Al3GaSb2Bi2 (Fmm2)
functional: GGA-PBEsol
Hill shear modulus: 25.78 GPa
modulus of elasticity (Hill average): 65.46 GPa
maximum zone-centre phonon frequency ω_max of the modelled cell: 312.5 1/cm
enthalpy of mixing ΔH_mix from the P-4m2 end members Ga2SbBi and Al2SbBi: 3.497 meV/atom
Poisson's ratio (Voigt–Reuss–Hill average): 0.270
longitudinal sound speed in the polycrystalline material: 3.841 km/s

cubic Ta2NbPt intermetallic (Fm-3m)
functional: SevenNet-0 (machine-learned potential)
Hill shear modulus: 15.64 GPa
modulus of elasticity (Hill average): 45.81 GPa
elastic stiffness c11: 223.5 GPa
elastic stiffness c12: 208.8 GPa
elastic stiffness c44: 25.72 GPa
Poisson's ratio (Voigt–Reuss–Hill average): 0.464

chalcopyrite CuGaSe2 (I-42d)
functional: GGA-PBEsol
Hill shear modulus: 30.73 GPa
modulus of elasticity (Hill average): 80.51 GPa
elastic stiffness c11: 96.37 GPa
elastic stiffness c12: 57.90 GPa
elastic stiffness c13: 57.84 GPa
elastic stiffness c33: 95.65 GPa

rhombohedral BaSrNF (R3m)
functional: GGA-PBEsol
Hill shear modulus: 17.60 GPa
modulus of elasticity (Hill average): 47.27 GPa
elastic stiffness c11: 104.1 GPa
elastic stiffness c12: 38.58 GPa
elastic stiffness c13: 17.95 GPa

Na2InAlSe3S (P1)
functional: PET-OMAD-S (machine-learned potential)
Hill shear modulus: 8.18 GPa
modulus of elasticity (Hill average): 22.20 GPa
maximum zone-centre phonon frequency ω_max of the modelled cell: 418.5 1/cm
enthalpy of mixing ΔH_mix from the I-4 end members Na2InAlSe4 and Na2InAlS4: 0.431 meV/atom
Poisson's ratio (Voigt–Reuss–Hill average): 0.358
longitudinal sound speed in the polycrystalline material: 3.228 km/s

WMoTiC3 (P-6)
functional: PET-OMat-S (machine-learned potential)
Hill shear modulus: 165.6 GPa
modulus of elasticity (Hill average): 419.3 GPa
elastic stiffness c11: 502.7 GPa
elastic stiffness c12: 162.1 GPa
elastic stiffness c13: 173.3 GPa
elastic stiffness c33: 694.9 GPa

trigonal sodium strontium iridium hydride (NaSrIrH6) (P3m1)
functional: GGA-PBEsol
Hill shear modulus: 15.75 GPa
modulus of elasticity (Hill average): 40.82 GPa
elastic stiffness c11: 95.83 GPa
elastic stiffness c12: 19.52 GPa
elastic stiffness c13: 10.06 GPa

Y3HfN4 (Cmmm)
functional: PET-OMat-S (machine-learned potential)
Hill shear modulus: 133.7 GPa
modulus of elasticity (Hill average): 321.7 GPa
Poisson's ratio (Voigt–Reuss–Hill average): 0.203
longitudinal sound speed in the polycrystalline material: 6.885 km/s
speed of sound (shear waves, polycrystal): 4.205 km/s
elastic Debye temperature θD: 577.0 K